Computed values

Within r²SCAN+rVV10, the reaction O-Hf(NEtMe)2(OH)* + H2O → O-Hf(NEtMe)(OH)2* + HNEtMe (co-reactant's ligand exchange; following O-H* + Hf(NEtMe)4 → O-Hf(NEtMe)3* + HNEtMe and then O-Hf(NEtMe)3* + H2O → O-Hf(NEtMe)2(OH)* + HNEtMe; the grafted Hf is bonded to one O and one OH of the surface) on α-cristobalite SiO₂(101) with single silanols (one OH per surface Si) at 4.9 per nm² (A = 1.63 nm² per surface cell) (remark: not checked against measurements) is found to have an adsorption energy before reaction (negative if bound) of -0.84 eV, an E_rxn (separated products vs. separated reactants) of -0.34 eV, a reaction energy from separated reactants to separated products, best site found of -0.60 eV, a reaction energy to the adsorbed product state, referenced to the separated reactants, before desorption of -1.18 eV and a ΔE_des of the gaseous product of 0.84 eV.
The etch step (*Ge)2(*SiH)SiH + HCl(g) → (*Ge)(*SiH)SiHCl + *GeH (HCl breaking the Si-Ge back bond; Ge in place of two of the site's Si neighbours) on (2×1) Si(100) with H on every dimer atom, one each (surface area of 1.18 nm² per cell) was studied in ωB97M-V//r²SCAN+rVV10 (remark: not checked against measurements), where its adsorption energy before reaction (negative if bound) equals -0.19 eV and its reaction energy from the separated reactants to the product equals -0.14 eV.
The ligand transfer Cl* + Zn(C2H5)2 → C2H5* + ZnCl(C2H5), which hands C2H5 to a top Ni atom (originally bonded to 5 Cl) on (101̄4)-oriented NiCl₂ surface (surface area of 1.44 nm² per cell) was studied in HSE06-D3(BJ)//r²SCAN+rVV10 (remark: not checked against measurements), where its adsorption energy before reaction (negative if bound) equals -0.82 eV.
The etch step *Sr + *OH + HF(g) → *Sr-F + H2O(g) (HF turning OH into H2O, with its F going to Sr; once the site has reacted with 1 HF) on (001)-oriented tetragonal SrTiO₃ with a clean SrO-terminated surface (surface area of 1.21 nm² per cell) was studied in HSE06-D3(BJ)//r²SCAN+rVV10 (remark: not checked against measurements), where its adsorption energy before reaction (negative if bound) equals -1.18 eV, its reaction energy at infinite separation of both reactants and products equals -0.33 eV, its reaction energy to the adsorbed products, referenced to the separated reactants, excluding desorption equals -1.33 eV and its energy change on desorption of the gaseous product equals 0.99 eV.
Within r²SCAN+rVV10, the etch step (*N)2(*NH)Si(SH) + H2O(g) → (*N)2Si(OH)(SH)···*NH2 (H2O adding across the Si-N back bond (to *NH)) on β-Si3N4(0001) with 6.0 NH2 and 6.0 NH per nm² (1.50 nm² cell) (remark: not checked against measurements) is found to have a reactant adsorption energy (negative if bound) of -0.45 eV and a reaction energy from separated reactants to product of 0.69 eV.
The etch step (*Ge)2(*GeCl)GeCl + Br2(g) → (*Ge)2GeBrCl + *GeBrCl (Br2 breaking the Ge-Ge dimer bond) on (2×1) Ge(100) with one chlorine atom chemisorbed on each atom of the surface dimers (simulation cell of 1.28 nm²) was studied in HSE06-D3(BJ)//r²SCAN+rVV10 (remark: not checked against measurements), where its reactant adsorption energy (negative if bound) equals -0.26 eV and its reaction energy from separated reactants to product equals -0.98 eV.
The reaction AsH3(g) → AsH2* + H* (dissociative adsorption) at the two atoms of one dimer (bare Ge and bare Ge) on clean Ge₀.₈₇₅Sn₀.₁₂₅(001)-(2×1) at the in-plane lattice constant of Ge (−1.9% strain) (A = 2.56 nm² per surface cell) was studied in r²SCAN+rVV10 (remark: not checked against measurements; one random arrangement of the alloy), where its adsorption energy before reaction (negative if bound) equals -0.80 eV and its reaction energy relative to the separated reactants equals -1.73 eV.
Within r²SCAN+rVV10, the reaction O-TiCl3* + H2O → O-TiCl2(OH)* + HCl (co-reactant's ligand exchange; following O-H* + TiCl4 → O-TiCl3* + HCl; the grafted Ti is bonded to one O and one OH of the surface) on hydroxylated anatase-phase TiO₂ (001), terminal OH site density 4.7 per nm² (A = 1.28 nm² per surface cell) (remark: not checked against measurements) is found to have an adsorption energy before reaction (negative if bound) of -1.01 eV.
Within HSE06-D3(BJ)//r²SCAN+rVV10, the reaction O-Ta(NtBu)(NEt2)2* + H2O → O-Ta(NtBu)(NEt2)(OH)* + HNEt2 (co-reactant's ligand exchange; following O-H* + Ta(NtBu)(NEt2)3 → O-Ta(NtBu)(NEt2)2* + HNEt2; the grafted Ta is bonded to two O of the surface) on amorphous InGaZnO₄ surface with an OH density of 6.9 nm⁻² (A = 1.16 nm² per surface cell) (remark: not checked against measurements; one patch of a glass that a learned potential made; the reference surface relaxed to a lower form) is found to have an adsorption energy before reaction (negative if bound) of -0.95 eV, an E_rxn (separated products vs. separated reactants) of -0.09 eV, a reaction energy from separated reactants to separated products, best site found of -0.38 eV, a reaction energy to the adsorbed product state, referenced to the separated reactants, before desorption of -0.70 eV and a ΔE_des of the gaseous product of 0.61 eV.
The etch step (*Ge)(*GeH)(*Si)Si(OH) + H2O(g) → (*Ge)(*Si)Si(OH)2 + *GeH2 (H2O breaking the Si-Ge dimer bond) on hydrogen-passivated Si₀.₅Ge₀.₅(100)-2×1 surface with a single H bonded to every dimer atom (silicon atom with starting bonds of 1.66 Å to oxygen, 2.36 Å to silicon and 2.40 and 2.46 Å to germanium, losing the 2.46 Å bond, 1.22 nm² simulation cell) was studied in r²SCAN+rVV10 (remark: not checked against measurements; one random arrangement of the alloy), where its reactant adsorption energy (negative if bound) equals -0.48 eV and its reaction energy from separated reactants to product equals -1.06 eV.
Within r²SCAN+rVV10, the reaction AsH3(g) → AsH2* + H* (dissociative adsorption) at the two atoms of one dimer (bare Si and bare Si) on clean Si(001)-2×1, with one C atom just under the site (2.36 nm² cell) (remark: not checked against measurements) is found to have an adsorption energy before reaction (negative if bound) of -0.83 eV and a reaction energy relative to the separated reactants of -2.67 eV.
The reaction O-H* + AlCl3 → O-AlCl2* + HCl (first ligand exchange) on amorphous HfO₂ surface with an OH density of 6.7 nm⁻² (A = 1.19 nm² per surface cell) was studied in HSE06-D3(BJ)//r²SCAN+rVV10 (remark: not checked against measurements; a more strongly bound state lies off this path; one patch of a glass that a learned potential made), where its adsorption energy before reaction (negative if bound) equals -2.94 eV.
The ligand transfer F* + SiHCl(CH3)2 → Cl* + SiHF(CH3)2, which hands Cl to a top Hf atom (originally bonded to 6 F) on a-HfF₄ (surface area of 1.39 nm² per cell) was studied in r²SCAN+rVV10 (remark: not checked against measurements; one site of one small amorphous model), where its adsorption energy before reaction (negative if bound) equals -0.88 eV, its reaction energy at infinite separation of both reactants and products equals -0.21 eV, its reaction energy to the adsorbed products, referenced to the separated reactants, excluding desorption equals -1.07 eV and its energy change on desorption of the gaseous product equals 0.86 eV.
The reaction N-H* + SiH3(NiPr2) → N-SiH3* + HNiPr2 (first ligand exchange) on AlN(101̄0) surface terminated by one NH₂ per top-layer Al and one H per top-layer N (A = 0.93 nm² per surface cell) was studied in rev-vdW-DF2//r²SCAN+rVV10 (remark: not checked against measurements), where its adsorption energy before reaction (negative if bound) equals -0.46 eV, its E_rxn (separated products vs. separated reactants) equals -0.16 eV, its reaction energy from separated reactants to separated products, best site found equals -0.32 eV, its reaction energy to the adsorbed product state, referenced to the separated reactants, before desorption equals -0.42 eV and its ΔE_des of the gaseous product equals 0.26 eV.
The ligand transfer F* + HBr → Br* + HF, which hands Br to a top Ga atom (originally bonded to 3 F and 2 O) on fluorinated β-Ga2O3(010), with 11.6 F per nm² (1.37 nm² cell) was studied in rev-vdW-DF2//r²SCAN+rVV10 (remark: not checked against measurements; the surface is metastable, as it has a lower form), where its adsorption energy before reaction (negative if bound) equals -0.60 eV, its reaction energy at infinite separation of both reactants and products equals -0.59 eV, its reaction energy to the adsorbed products, referenced to the separated reactants, excluding desorption equals -1.43 eV and its energy change on desorption of the gaseous product equals 0.84 eV.
Within RPBE//r²SCAN+rVV10, the reaction AsH3(g) → AsH2* + H* (dissociative adsorption) at the two atoms of one dimer (bare Si and bare Si) on clean Si0.75Ge0.25(001)-2×1, strained to the lattice of Si (−1.0%) (2.36 nm² cell) (remark: not checked against measurements; one random arrangement of the alloy) is found to have an adsorption energy before reaction (negative if bound) of -0.40 eV and a reaction energy relative to the separated reactants of -1.79 eV.
Within HSE06-D3(BJ)//r²SCAN+rVV10, the reaction O-H* + ZrCp(NMe2)3 → O-Zr(C5H5)(NMe2)2* + HNMe2 (first ligand exchange) on hydroxylated hexagonal La₂O₃(0001) at a coverage of 10.0 OH per nm² (A = 1.20 nm² per surface cell) (remark: not checked against measurements) is found to have an adsorption energy before reaction (negative if bound) of -1.65 eV, an E_rxn (separated products vs. separated reactants) of -1.64 eV, a reaction energy from separated reactants to separated products, best site found of -2.20 eV, a reaction energy to the adsorbed product state, referenced to the separated reactants, before desorption of -2.22 eV and a ΔE_des of the gaseous product of 0.58 eV.